Calculated properties

Formula & Symmetry & Theory & Magnetic moment [μB/atom] \\
\hline
Mg5O4(OH)2 & P-3m1 & r2SCAN+rVV10 & 0.0 \\
Mg$_{3}$Au$_{2}$Sn & P4/mmm, tetragonal & r2SCAN meta-GGA & 0.0 \\